Computed values

- CaBiRhO₆ [#163]: r2SCAN meta-GGA average volume per atom 13.6 Å^3/atom
- CdZrBr₆ [#163]: r2SCAN+rVV10 electron effective mass 3.40 m0
- BaCa2WN4 [Pmn21]: r2SCAN meta-GGA ⟨q_Bader⟩(Ba) 1.41 e, ⟨q_Bader⟩(Ca) 1.49 e, ⟨q_Bader⟩(W) 2.38 e, ⟨q_Bader⟩(N) -1.69 e
- AgMnBrCl₆ [#5]: r2SCAN+U+rVV10 shifted to the HSE06 gap static index of refraction (electronic only) 2.26, optical dielectric constant 5.10, refractive index at 589 nm 2.37, Δn(λ → ∞) 0.434, refractive-index anisotropy at 589 nm 0.347, direct absorption onset at α = 1 μm⁻¹ 1.17 eV
- MgPd₂Al₂ [#164]: r2SCAN meta-GGA average volume per atom 16.7 Å^3/atom
- Hg₄CdS₅ [#156]: HSE06 hybrid DFT calculated min. direct gap 0.66 eV, calculated E_g^SOC 0.63 eV, calculated lowest direct energy gap with spin–orbit effects 0.63 eV
- Sr₂PtAgSn₂ [#26]: r2SCAN meta-GGA elastic tensor component C11 117 GPa, elastic tensor component C12 54.6 GPa, elastic tensor component C13 29.7 GPa, elastic tensor component C22 93.5 GPa, elastic tensor component C23 40.0 GPa, elastic tensor component C33 95.2 GPa
- AgAuAl₂Te₄ [#82]: r2SCAN + spin-orbit coupling energy separation between the VBM and the split-off band 0.51 eV, spin splitting ΔE_VB 24 meV, k-linear spin-splitting coefficient of the valence band 0.41 eV Å, conduction-electron spin splitting 0.00 meV, coefficient α of the linear-in-k spin splitting in the conduction band 0.16 eV Å
- LiCl [P63mc]: r2SCAN meta-GGA effective mass of electrons in the (001) plane 0.54 m0, m_e* along c 0.53 m0
- MnGa₂Br₂Cl₆ [#12]: r2SCAN+U+rVV10 magnitude of the Ga quadrupole coupling constant 20.3 MHz, highest pure quadrupole resonance frequency of gallium 10.4 MHz, EFG V_zz (Br) 46.9 ×10²¹ V/m², Br-site field-gradient asymmetry parameter 0.06, magnitude of the Br quadrupole coupling constant 350 MHz, highest pure quadrupole resonance frequency of bromine 175 MHz
- TlSn₂Cl₅ [#140]: r2SCAN+rVV10 effective mass of electrons in the (001) plane 0.41 m0
- KBaUCl6 [P-31c]: r2SCAN+U EFG V_zz (K) 0.68 ×10²¹ V/m², K-site field-gradient asymmetry parameter 0.00, magnitude of the K quadrupole coupling constant 0.997 MHz, highest pure quadrupole resonance frequency of potassium 0.498 MHz, EFG V_zz (Ba) 6.44 ×10²¹ V/m², Ba-site field-gradient asymmetry parameter 0.00
- Pd2CuSn [Pmma]: r2SCAN meta-GGA ΔH_f -0.32 eV atom⁻¹
- Rb₂Sn₃Cl₈ [#12]: r2SCAN+rVV10 electron effective mass along b 0.61 m0, effective electron mass at 3° to the c direction 0.80 m0, electron effective mass at 3° from the normal to the bc plane 1.9 m0
- Ba₂CoN₂ [#12]: r2SCAN meta-GGA m_h* along b 1.1 m0, hole effective mass at 8° from the c* axis 2.0 m0, hole band mass in a direction inclined at 8° to [100] 38 m0
- C8H13ClN2O4Pd [P21/m]: r2SCAN + spin-orbit coupling spin splitting ΔE_VB 0.00 meV, k-linear spin-splitting coefficient of the valence band 0.00 eV Å, conduction-electron spin splitting 0.00 meV, coefficient α of the linear-in-k spin splitting in the conduction band 0.00 eV Å